Computed values

garnet-type Na3Ga3Te2O12 was studied in r²SCAN, where its calculated E_gap equals 2.87 eV.